Computed values

formula & space group & case & functional & result \\
\hline
InB3P3As & Cm & +1% biaxial strain in the (001) plane & r²SCAN & longest In–X distance (X = first-shell neighbor) 2.445 Å; ε$_{zz}$ (z normal to the (001) plane) -0.756 % \\
Ti8FeCo3In4 & P1 & at 12 GPa & r²SCAN & longest In–X distance (X = first-shell neighbor) 3.032 Å; change in cell volume -8.358 % \\